Task: estimate the transition-state theory on optB88-vdW//r²SCAN+rVV10 result for the reaction O-H* + MoF6 → O-MoF5* + HF at a full inhibitor layer of acetylacetone (enol) (bound by Hacac → C5H7O2* + H*; 0.7 per nm²) on non-crystalline SiO2 with 4.1 surface OH groups per square nanometer (1.45 nm² supercell, gas pressure 10 Pa) (remark: not checked against measurements; one patch of a glass that a learned potential made; the slab has a lower form; with estimated vibrations).
Answer: Arrhenius activation energy of the reaction from the adsorbed state (400 °C) 0.90 eV, log10 of the rate constant of the reaction from the adsorbed state in s⁻¹ (400 °C) 5.7, log10 of the reverse rate constant in s⁻¹ (400 °C) 7.7, Arrhenius activation energy of desorption of the gaseous product (400 °C) 0.31 eV, log10 of the rate constant of desorption of the gaseous product in s⁻¹ (400 °C) 12.8 and log10 of the reaction probability per collision (400 °C) -4.4

Task: estimate the transition-state theory on r²SCAN+rVV10 result for the reaction Ru(EtCp)2 → C14H17Ru* + H* (by C-H scission, on the surface's metal atoms; Ru(EtCp)2 = bis(ethylcyclopentadienyl)ruthenium) at a full inhibitor layer of acetic acid (bound by AcOH → C2H3O2* + ½ H2; 5.6 per nm²) on clean TiN(100) (1.78 nm² supercell, gas pressure 10 Pa) (remark: not checked against measurements; from a constrained structure, not a true saddle; with estimated vibrations).
Answer: Arrhenius activation energy of the reaction from the adsorbed state (250 °C) 3.12 eV, log10 of the prefactor of the reaction from the adsorbed state in s⁻¹ (250 °C) 13.5, log10 of the rate constant of the reaction from the adsorbed state in s⁻¹ (250 °C) -16.6 and log10 of the reaction probability per collision (250 °C) -29.9